When Ni6GaSe2 in I4mm is calculated with DFT (r2SCAN) (remark: the magnetic order is undecided), the net moment is 0.03 μB/atom. When BaLaTi2O6 in P4/mmm is calculated with DFT-PBE, the net moment is 0.00 μB/atom. When Fe2GaF3 in C2 is calculated with r2SCAN+U, the net moment is 0.00 μB/atom. We ran HSE06+D3 on CaMgP2Se6 in R3 and found that its net moment is 0.00 μB/atom. When ordered Rb0.6Na0.4YO2 in P-1 is calculated with DFT (r2SCAN), the net moment is 0.00 μB/atom. When BaBi2O6 in P-31m is calculated with DFT (r2SCAN), the net moment is 0.00 μB/atom. When C4H2S4 in P1 is calculated with r2SCAN+D4, the net moment is 0.00 μB/atom. We ran DFT (r2SCAN) on Na3GdO2(O2) in P6_3/mmc and found that its net moment is 0.00 μB/atom. When LiV2F6 in P-31c is calculated with r2SCAN+U, the net moment is 0.56 μB/atom. When Ti4H5 in P-43m is calculated with DFT (r2SCAN), the net moment is 0.00 μB/atom. We ran DFT (r2SCAN) on CaHgPdF6 in R-3 and found that its net moment is 0.00 μB/atom. We ran DFT-PBE on GdIr2B2 in Fddd and found that its net moment is 0.00 μB/atom. When AlCrO2 in R-3m is calculated with DFT (r2SCAN), the net moment is 0.00 μB/atom. We ran DFT (r2SCAN) on trinickel disulphide in P-42_1m (remark: the magnetic order is undecided) and found that its net moment is 0.06 μB/atom. When Cu2Cl3 in Imm2 is calculated with r2SCAN+rVV10, the net moment is 0.20 μB/atom. We ran r2SCAN+U on TaMoO4 in I4_1md and found that its net moment is 0.00 μB/atom. We ran DFT (r2SCAN) on GdRhF6 in R-3 and found that its net moment is 0.88 μB/atom. When MnCrVSe3 in Cc is calculated with DFT (r2SCAN), the net moment is 0.00 μB/atom. We ran DFT (r2SCAN) on MgZr4Nb5 in P4/mmm and found that its net moment is 0.00 μB/atom. We ran HSEsol on Li6TeS2 in P-62m and found that its net moment is 0.00 μB/atom. We ran DFT (r2SCAN) on Li3Ti2VO6 in C2/m and found that its net moment is 0.00 μB/atom. We ran DFT-PBE on LaSn in I4/mmm and found that its net moment is 0.00 μB/atom. We ran HSE06+D3 on Pt2SnS6 in P-31m and found that its net moment is 0.00 μB/atom. When GaAsO3 in P2_1 is calculated with r2SCAN+rVV10, the net moment is 0.00 μB/atom. We ran r2SCANh on Tl2O in R-3m and found that its net moment is 0.00 μB/atom. When Cs2MgF4 in I4/mmm is calculated with r2SCAN+rVV10, the net moment is 0.00 μB/atom. When Rb3NaMgTeO6 in C2 is calculated with DFT (r2SCAN), the net moment is 0.00 μB/atom. We ran DFT-PBE on CsLi2Au2 in I4/mmm and found that its net moment is 0.00 μB/atom. We ran DFT (r2SCAN) on Rb3IrO2 in P4_2/mnm (remark: the magnetic order is undecided) and found that its net moment is 0.33 μB/atom. We ran DFT-PBEsol on Re6MnFe in Cmcm and found that its net moment is 0.00 μB/atom. When Na(NH3)NH2 in Pmn2_1 is calculated with DFT (r2SCAN), the net moment is 0.00 μB/atom. We ran r2SCAN+rVV10 on ordered W0.4Mo0.6S2 in Cm and found that its net moment is 0.00 μB/atom.